[LAK on r2SCAN geometries] amorphous In-Ga-Zn oxide (In:Ga:Zn = 2:1:1), O atom (bonded to 2 In and 1 Ga; to 2 In, 1 Ga and 1 Zn without the defect; 3.08 Å from the defect) at interstitial H (charge -1; as a hydroxyl; nearest metals Ga at 2.4 Å, In at 2.7 Å, In at 2.9 Å, Zn at 2.9 Å and In at 3.1 Å) (remark: such values missed their lab check; a learned potential made the glass; the structure isn't a minimum in HSE06; it may ionize in a larger cell; metals trap two of the electrons, and in HSE06 such forms are almost never as stable as charge +1; includes a lasting rearrangement of the glass): C_Q(¹⁷O) = 3.90 MHz
[LAK on r2SCAN geometries] amorphous oxide with a metal composition of In:Ga:Zn = 3:1:1, O atom (bonded to 1 In and 2 Ga at 1.83 to 2.21 Å), sample 3, generated by quenching, no defect introduced (remark: such values missed their lab check; a learned potential made the glass): C_Q(¹⁷O) = 4.57 MHz
[HSE06 on r2SCAN geometries] amorphous In-Ga-Zn oxide (In:Ga:Zn = 1:3:2), O atom (bonded to 1 In, 1 Ga and 2 Zn; 2.63 Å from the defect) at interstitial H (charge -1; as H on metal; nearest metals Zn at 1.7 Å, Zn at 1.7 Å, Zn at 2.4 Å, Zn at 3.1 Å and In at 3.1 Å) (remark: such values missed their lab check; a learned potential made the glass; usually not the lowest form at this charge): C_Q(¹⁷O) = 1.56 MHz
[r²SCAN] amorphous InGaO_x (In/Ga = 1/5), O atom (bonded to 3 Ga; 3.17 Å from the defect) at an O vacancy holding one H (charge -1; as H on metal; the missing O was bonded to 3 Ga; nearest metals Ga at 1.6 Å, In at 1.8 Å, Ga at 2.1 Å, Ga at 3.1 Å and Ga at 3.4 Å) (remark: such values missed their lab check; a learned potential made the glass; metals trap two of the electrons, and in HSE06 such forms are almost never as stable as charge +1): C_Q(¹⁷O) = 6.15 MHz, asymmetry parameter of the nuclear quadrupole interaction = 0.04
[r²SCAN] amorphous oxide with a metal composition of In:Ga:Zn = 10:1:1, O atom (bonded to 3 In and 1 Zn; 3.89 Å from the defect) at an O vacancy (charge +2; the missing O was bonded to 3 In and 1 Zn; nearest metals In at 2.5 Å, In at 2.5 Å, In at 2.6 Å, Zn at 2.7 Å and In at 3.3 Å) (remark: such values missed their lab check; a learned potential made the glass): C_Q(¹⁷O) = 1.73 MHz, asymmetry parameter of the nuclear quadrupole interaction = 0.45
[r²SCAN] a-InGaZnO₄ at a low density of 5.24 g/cm³, O atom (bonded to 1 In and 2 Zn; 3.88 Å from the defect) at an O vacancy holding one H (charge +1; as H on metal; the missing O was bonded to 2 In and 2 Zn; nearest metals In at 2.2 Å, Zn at 2.3 Å, Zn at 3.2 Å, In at 3.3 Å and Ga at 3.5 Å) (remark: such values missed their lab check; a learned potential made the glass; includes a lasting rearrangement of the glass): C_Q(¹⁷O) = 4.27 MHz, asymmetry parameter of the nuclear quadrupole interaction = 0.06
[r²SCAN] amorphous In-Ga-Zn oxide (In:Ga:Zn = 2:2:1), O atom (bonded to 2 In and 1 Ga; 3.92 Å from the defect) at interstitial H (charge -1; as H on metal; nearest metals In at 1.9 Å, In at 2.0 Å, Zn at 2.5 Å, Ga at 2.7 Å and Zn at 3.1 Å) (remark: such values missed their lab check; a learned potential made the glass; usually not the lowest form at this charge; includes a lasting rearrangement of the glass): C_Q(¹⁷O) = 4.25 MHz, asymmetry parameter of the nuclear quadrupole interaction = 0.19
[HSE06 on r2SCAN geometries] amorphous Ga₂O₃ (a-Ga₂O₃), O atom (bonded to 3 Ga; 3.57 Å from the defect) at interstitial H (charge -1; as a hydroxyl; nearest metals Ga at 2.4 Å, Ga at 2.5 Å, Ga at 2.5 Å, Ga at 2.6 Å and Ga at 2.7 Å) (remark: such values missed their lab check; a learned potential made the glass; metals trap two of the electrons, and in HSE06 such forms are almost never as stable as charge +1; includes a lasting rearrangement of the glass): C_Q(¹⁷O) = 5.24 MHz
[r2SCAN with semicore states] amorphous oxide with a metal composition of In:Ga:Zn = 1:2:1, O atom (bonded to 2 Ga and 1 Zn at 1.80 to 2.02 Å), sample 3, generated by quenching, no defect introduced (remark: such values missed their lab check; a learned potential made the glass): C_Q(¹⁷O) = 4.97 MHz
[HSE06 on r2SCAN geometries] amorphous In-Ga-Zn oxide (In:Ga:Zn = 1:1:4), O atom (bonded to 1 In and 3 Zn; 3.22 Å from the defect) at interstitial H (charge +1; as a hydroxyl; nearest metals Ga at 2.5 Å, Zn at 2.5 Å, Zn at 2.5 Å, Zn at 2.6 Å and Zn at 2.9 Å) (remark: such values missed their lab check; a learned potential made the glass): C_Q(¹⁷O) = 2.20 MHz
[r²SCAN] amorphous oxide with a metal composition of In:Ga:Zn = 1:1:2, O atom (bonded to 1 In, 1 Ga and 2 Zn; 2.96 Å from the defect) at interstitial H (charge +1; as a hydroxyl; nearest metals In at 2.5 Å, Zn at 2.5 Å, In at 2.7 Å, In at 2.7 Å and Zn at 2.7 Å) (remark: such values missed their lab check; a learned potential made the glass): C_Q(¹⁷O) = -2.28 MHz, asymmetry parameter of the nuclear quadrupole interaction = 0.45
[r2SCAN with semicore states] amorphous In-Ga-Zn oxide (In:Ga:Zn = 1:4:1), O atom (bonded to 2 Ga and 1 Zn at 1.83 to 1.90 Å), defect-free, quenched sample 2 (remark: such values missed their lab check; a learned potential made the glass): C_Q(¹⁷O) = 4.82 MHz
[HSE06 on r2SCAN geometries] amorphous In-Ga-Zn oxide (In:Ga:Zn = 2:1:3), O atom (bonded to 2 In and 2 Zn; 2.90 Å from the defect) at interstitial H (charge +1; as a hydroxyl; nearest metals Zn at 2.3 Å, In at 2.3 Å, Zn at 2.4 Å, Ga at 2.7 Å and Zn at 3.0 Å) (remark: such values missed their lab check; a learned potential made the glass): C_Q(¹⁷O) = 1.85 MHz
[LAK on r2SCAN geometries] amorphous oxide with a metal composition of In:Ga:Zn = 5:1:6, O atom (bonded to 1 In, 1 Ga and 1 Zn; 3.11 Å from the defect) at an O vacancy (charge +2; the missing O was bonded to 1 In, 1 Ga and 2 Zn; nearest metals Zn at 2.0 Å, Ga at 2.1 Å, In at 2.3 Å, Zn at 2.8 Å and Zn at 3.0 Å) (remark: such values missed their lab check; a learned potential made the glass): C_Q(¹⁷O) = 4.94 MHz
[LAK on r2SCAN geometries] amorphous Ga-Zn oxide (Ga:Zn = 1:5), O atom (bonded to 4 Zn; 3.02 Å from the defect) at an O vacancy holding one H (charge -1; as H on metal; the missing O was bonded to 2 Ga and 1 Zn; nearest metals Ga at 1.7 Å, Zn at 1.8 Å, Ga at 2.5 Å, Zn at 3.1 Å and Zn at 3.3 Å) (remark: such values missed their lab check; a learned potential made the glass; metals trap two of the electrons, and in HSE06 such forms are almost never as stable as charge +1): C_Q(¹⁷O) = 2.17 MHz
[LAK on r2SCAN geometries] amorphous oxide with a metal composition of In:Ga:Zn = 4:1:1, O atom (bonded to 3 In and 1 Ga at 1.93 to 2.20 Å), sample 3, generated by quenching, no defect introduced (remark: such values missed their lab check; a learned potential made the glass): C_Q(¹⁷O) = 2.95 MHz